Calculated properties

BiGdF6 (Amm2); DFT (r2SCAN); effective density of states in the valence band at room temperature: 2.2e+20 cm^-3; splitting between the top valence band and the next same-spin band: 0.83 eV; splitting between the highest spin-up and highest spin-down valence states: 0.03 eV